r²SCAN+rVV10//rev-vdW-DF2 gives Ru(acac)2(CO)2 adsorbed on Ru(0001) precovered with 23.9 B per nm² (1.59 nm² cell, acac: acetylacetonate) (remark: the same calculation in rev-vdW-DF2 missed its lab check on clean surfaces; the surface itself rearranges; the search may have missed a lower arrangement of the layer) an E_ads (negative if bound) of -2.09 eV and a coverage-induced change in adsorption energy from the clean surface (positive if weaker) of 1.61 eV. r²SCAN ΔSCF predicts that the N–La complex (N_O–La_Zr) in HfO₄Zr (Pc) (polar orthorhombic phase, Hf and Zr in alternate (001) planes, charge +2, on the O site with 2 Hf at 2.04 to 2.13 Å and 1 Zr at 2.17 Å, atom: O with 1 N at 1.48 Å, 2 Hf at 2.11 to 2.78 Å and 1 Zr at 2.35 Å, 1.5 Å from the defect) (remark: such values missed their lab check) has an O 1s core-level shift relative to the same site in the perfect crystal of 2.66 eV, an O 1s core-level binding energy shift relative to the average over O sites in the perfect crystal of 2.44 eV, an initial-state contribution to the O 1s core-level shift relative to the same site in the perfect crystal of 2.65 eV and a core-hole screening component of the oxygen 1s XPS chemical shift vs. the same crystallographic site in the defect-free crystal of 0.01 eV. RPBE//rev-vdW-DF2 gives the reaction SiH4* → SiH3* + H* on Si-terminated TaSi2(10-12) precovered with 6.5 I per nm² (1.53 nm² cell) (remark: the surface itself rearranges; the layer rearranges into a higher form than its reference, and a lower one may exist; an adsorbed state may be short-lived; the barrier may be far too high, as the path may not begin at the reactant's lowest pose; the search may have missed a lower arrangement of the layer; getting through the layer probably has a higher barrier) a reverse activation barrier from the separately adsorbed products of 0.47 eV. r²SCAN on HSE06 geometries predicts that the vacancy–S complex (V_Ga–S_As) in zinc-blende AsGa (F4̄3m) (charge -1, spin 1/2, about Cs symmetry, nucleus: As with 4 Ga at 2.45 to 2.47 Å, 4.16 Å from the atom with the most spin, mean of 2 alike) has a spin density integrated over the atom's Voronoi cell of 0.026 electrons. ωB97M-V//ωB97X-D3(BJ) predicts that the gas-phase dissociation LaCl2(OSiMe3) → LaCl2 + OSiMe3 (remark: not checked against measurements) has a dissociation energy at 0 K of 5.82 eV. r²SCAN with semicore states predicts that an O atom (bonded to 1 In and 2 Ga at 1.79 to 2.11 Å) in In-Ga-O in the amorphous phase (In:Ga at. ratio 1:2) (melt-quench model no. 7, without defects) (remark: such values missed their lab check; a learned potential made the glass) has an oxygen-17 quadrupolar coupling C_Q of 5.53 MHz. r²SCAN gives a single F atom inserted into amorphous W₂C (in one cell, at the most stable site, with nearby atoms W 2.21, W 2.25, W 2.39, C 2.50, W 2.62, W 2.79 Å away) (remark: a most stable site has a host atom moved to another place, and a lower one may have been missed; a learned potential made the glass) a fluorine vibrational wavenumber in the fixed host (lowest of three modes) of 177 cm^-1, a rigid-host ν_vib(F) for the middle of the three modes of 296 cm^-1 and a vibrational frequency ν_max of F (highest of 3 modes, fixed host) of 341 cm^-1. DFT-LDA predicts that a perovskite (SrZrO₃)_8 cell with Bi occupying 1 and Li occupying 1 of the Sr positions (configuration: lowest-energy found, stress: none, space group: Pm, axes: pseudocubic (a ≤ b ≤ c)) (remark: the same calculation in PBEsol on the r2SCAN+rVV10 structure missed its lab check) has an aa component of the electronic dielectric tensor of 4.84, a high-frequency dielectric constant along b of 4.80 and a high-frequency dielectric constant along c of 4.89. binary-encounter-Bethe (BEB) theory on G0W0 levels//ωB97X-D3(BJ) predicts that gaseous InH2Cl (name: chlorodihydridoindium) (remark: not checked against measurements) has a Maxwell-averaged electron ionisation rate coefficient ⟨σv⟩ at T_e = 2 eV of 2.2e-16 m³/s, a Maxwell-averaged electron ionisation rate coefficient ⟨σv⟩ at T_e = 3 eV of 1.9e-15 m³/s, a Maxwell-averaged electron ionisation rate coefficient ⟨σv⟩ at T_e = 5 eV of 1.3e-14 m³/s and a Maxwell-averaged electron ionisation rate coefficient ⟨σv⟩ at T_e = 10 eV of 6.4e-14 m³/s. r²SCAN predicts that an O atom (neighbours Ga at 1.84 Å (which has 4 O), In at 2.12 Å (5 O), In at 2.13 Å (6 O), In at 2.47 Å (6 O); 2.4 Å from the defect) at an O vacancy holding one H (charge +1; as H on metal; the missing O was bonded to 3 In; nearest metals In at 2.0 Å, In at 2.1 Å, In at 2.3 Å, Zn at 2.8 Å and Ga at 3.3 Å) in amorphous In-Ga-Zn oxide (In:Ga:Zn = 3:1:1) (remark: such values missed their lab check; a learned potential made the glass; includes a lasting rearrangement of the glass; the sign means little, as η is near 1) has an oxygen-17 quadrupolar coupling C_Q of 2.12 MHz and a quadrupole asymmetry parameter η of 0.96. r²SCAN gives ZrN (Fm-3m) (in shear on (110) along [001], other stresses relaxed) a minimum eigenvalue of the acoustic tensor at 24.5% shear strain of 69.6 GPa. r²SCAN+rVV10 gives the band of the bend of OH bonded to Si (mixed with the Si-O stretch of OH bonded to Si; motion of the slab's own bonds; the 3rd highest in wavenumber of 3 such; 2 modes per cell) at the reacting site before the step Hf-O-H* + TiCl4 → Hf-O-TiCl3* + HCl (earlier: HfCl4 binds at O-H and loses Cl as HCl, then H2O replaces the grafted group's Cl with OH, releasing HCl (three times)) on α-cristobalite SiO2(101) with 4.9 single silanols per nm² (1.6 nm² cell) (remark: not checked against measurements) an infrared intensity per cell for polarization perpendicular to the surface of 78 km/mol.